Al5NbTi6 (Cmmm), +1.6% equibiaxial strain in (010) / r²SCAN / lattice constant a: 4.594 Å / lattice constant b: 13.49 Å / lattice constant c: 6.444 Å / density: 4.282 g/cm³ / mean distance to the nearest neighbour: 2.722 Å / shortest distance from Ti to its first shell of neighbours: 2.682 Å
Li2Ba7Pb2P12O40 (P-1) / DFT-LDA (remark: doubtful: it includes the strain energy of another functional's geometry) / energy of formation: -2.85 eV per atom